DFT results

* (101) face of alpha-cristobalite SiO2 carrying 4.9 hydroxyls per square nanometre as single silanols, C atom (in C5H5MgO3; bonded to H, O and 2 C; one of 2 alike) of the adsorbed product of the step O-Mg(C5H5)* + O3 → O-Mg(C5H5O3)* (earlier: MgCp2 binds at O-H and loses Cp as CpH), surface coverage 0.61 nm⁻²: r²SCAN+rVV10 (remark: the product may have lower forms) internuclear distance of the carbon-hydrogen bond 1.09 Å, internuclear distance of the carbon-oxygen bond 1.45 Å, min. C-C bond distance 1.49 Å, length of the longest carbon–carbon bond 1.57 Å, height h above the top non-H atom of the adsorbate-free slab 1.8 Å
* hydroxylated wurtzite ZnO(10-10), with 3.0 terminal OH, 3.0 bridging OH and 3.0 H2O per nm², C atom (in C3H9Si; bonded to 3 H and Si; one of 3 alike) of the adsorbed product of the step O-H* + SiMe3(NMe2) → O-SiMe3* + HNMe2, coverage 0.75 per nm²: r²SCAN+rVV10 (remark: the product may have lower forms) internuclear distance of the carbon-hydrogen bond 1.09 Å, internuclear distance of the carbon-silicon bond 1.87 Å, height h above the top non-H atom of the adsorbate-free slab 2.2 Å